Computed values

Formula; System; Theory; Remark; Absolute electrostatic potential energy difference between the vacuum regions on either side of the slab [eV]
freestanding (110)-oriented tetragonal HfO2 (P42/nmc) thin film with a thickness of 2 cation layers; indexed on a 3.6 × 3.6 × 5.2 Å cell, with 2 H2O taken up on each face per 26 Å² cell; PBEsol on r2SCAN+rVV10 geometries; "not checked against measurements; sensitive to the arrangement of H"; 0.01
unsupported 5-cation-layer ZrO2 (111) slab cleaved from the centrosymmetric orthorhombic Pbcn phase; indexed on a 5.0 × 5.6 × 5.2 Å cell, with 2 H2O taken up on each face per 48 Å² cell; LDA on r2SCAN+rVV10 geometries; "not checked against measurements; the Pbcn crystal isn't quite a minimum; it may have no barrier to the lower form; sensitive to the arrangement of H; only metastable"; 0.00